Mg3Sn3S4Se2 (P3m1, #156); PET-OMat-S (machine-learned potential); bulk modulus 59 GPa
Au2CuSn (R3m, #160); PET-OMAD-S (machine-learned potential); volume 18.4 Å³/atom
HfZrTi2N4 (Pmm2); PET-MAD-S 1.6 (machine-learned potential); bulk modulus 239 GPa
CuAlGe2O6 (R3, #146), under 8 GPa pressure; rigid-ion Morse (force field); lowest optical phonon at the zone centre (negative if imaginary) 155.2 cm⁻¹
Al4SiGe3P4 (Cm), +2% biaxial strain in the (001) plane, other dimensions held; DD-r2SCANH; theoretical band gap 1.21 eV
Hf2Nb5 (R-3m, #166); MACE-MPA-0 (machine-learned potential); elastic constant C11 119.1 GPa; elastic constant C12 149.7 GPa; elastic constant C13 120.8 GPa; elastic constant C33 130.3 GPa; elastic constant C44 19.80 GPa
HfNb2O7 (Pa-3, #205), lattice parameters set to HfV2O7 values; r2SCAN meta-GGA; theoretical smallest direct gap 4.494 eV
HfZrSn (I4mm, #107), lattice parameters set to HfNbSn values; optB88-vdW; theoretical band gap 0.00 eV
Lu5YO9 (P3m1, #156); PET-OMAD-S+D3(BJ) (machine-learned potential) (remark: doubtful: it relaxed to a cell whose proportions differ from the given one's by over 8%; without LO-TO splitting); highest zone-center phonon frequency 519 cm-1
La2ScCu (P4mm, #99), lattice parameters set to La2ScAg values; N12; resistivity times mean free path, ρλ (in the basal plane) 11.85 10⁻¹⁶ Ω m²; resistivity times mean free path, ρλ (along c) 17.93 10⁻¹⁶ Ω m²
InAlPSb (Pm, #6); HSE06 hybrid DFT; volume 27.2 Å³/atom
RbCaSbI6 (P312), +1.5% biaxial strain in the (0001) plane, other dimensions held; HSE06 hybrid DFT (remark: without LO-TO splitting); highest zone-center phonon frequency 177 cm-1